Crystal  System  Method  Shortest center-to-ligand Y-C distance [Å]  Center-to-ligand d_max(Y–C) [Å]  r(Y-S) [Å]  ∠(Cp_cent–Y–Cp_cent) [°]  Minimum cyclopentadienyl–yttrium–sulfur angle [°]  Greatest angle between the Y–Cp and Y–S vectors [°]
gaseous YCp2(SH)⁻  doublet, anion of: bis(cyclopentadienyl)(sulfanyl)yttrium  ωB97X-D3(BJ)  2.614  2.670  2.651  131  107  111